DFT results

compound  system  method  remark  result
otherwise H-passivated Si(001)-(2×1) surface  band of the Ge-H stretch of GeH bonded to three Si (one mode per cell) at the reacting site before the step I* + H* → HI(g) (at facing atoms of two dimer rows (Si-I and Ge-H)), lateral cell size 2.4 nm²  DFT-PBEsol  not checked against measurements  infrared intensity (per cell, field normal to the surface) 14 km/mol
gas-phase reaction e + Co(CO)(NO)(PH₃) → NO⁺ + Co(CO)(PH₃) + 2e  -  PBE0-D3(BJ)//ωB97X-D3(BJ)  not checked against measurements; the double hybrid and the other functionals disagree  thermochemical threshold energy at 0 K 11.51 eV
interstitial hydrogen in amorphous In₂O₃  mean value over samples  DFT (r2SCAN)  a learned potential made the glass; not checked against measurements; the RPA puts such levels lower in energy; some of its traps are shallow in r2SCAN, and may ionise in a larger cell  transition level below conduction band (+1/-1, between each charge's most stable site) -1.12 eV
α-PdCl₂ (110)  reaction Pd* + Cl* + Hacac(g) → Pd(acac)* + HCl(g) at a top Pd atom (originally bonded to 4 Cl), lateral cell area of 1.55 nm²  RPBE//r2SCAN+rVV10  not checked against measurements; a state may be metastable  reaction energy of the ligand's uptake 1.32 eV
CCC* on Si-terminated NiSi₂(111)  -  optB88-vdW//rev-vdW-DF2  the same calculation in rev-vdW-DF2 missed its lab check  formation energy (against CH4(g) and H2(g)) 6.65 eV
oxygen vacancy (V_O) close to the interface between amorphous Al₂O₃ and amorphous SiO₂  1.2 Å into the amorphous Al2O3 from interface 1, total charge 0, reaction: the O vacancy + H2 → 2 H on its cations  r2SCAN+rVV10  one path at one site in one model; not checked against measurements  energy of the initial state relative to the neutral site alone and H2 in the gas 1.17 eV; energy of the transition state relative to the neutral site alone and H2 in the gas 1.42 eV; energy of the final state relative to the neutral site alone and H2 in the gas -1.27 eV
elementary step CH₃CCHC(CH₂)O* → CH₃CCHCCH₂* + O* at the Co/Si-terminated (100) surface of CoSi  -  r2SCAN+rVV10//rev-vdW-DF2  not checked against measurements; the slab's lower magnetic state isn't used  reaction energy (each species adsorbed separately) -0.64 eV
Si-terminated bare CoSi₂(111) surface (outermost trilayer Si-Co-Si)  surface Co atom (bonded to 7 Si, and to Zn of the adsorbate; 0.6 Å below the adsorbate-free surface's top heavy atom; one of 2 alike) beside reacted ZnEt2 (split into C2H5Zn (on Co and Si) and C2H5 (on Si)), 0.91 nm⁻² coverage  RPBE ΔSCF on r2SCAN+rVV10 geometries  its lab check passed, but had no case like this; other products may be lower  core-level Co 2p3/2 binding-energy shift (relative to the substrate's own line) -0.28 eV